| Crystal | System | Functional | Remark | Transition level below conduction band (+2/0) [eV] | Transition level above valence band (+2/0) [eV] |
|---|---|---|---|---|---|
| self-trapped holes (a peroxide at charge +2) in amorphous InGaZnO4 of low density (4.75 g/cm³) | on atoms within a few Å of an O site at the top of the valence band, originally bonded to Zn at 1.87 Å, In at 2.08 Å, In at 2.10 Å | DFT-HSE06 | a learned potential made the glass; not checked against measurements, and a related check on crystals missed; one site in one model | 1.86 | 0.83 |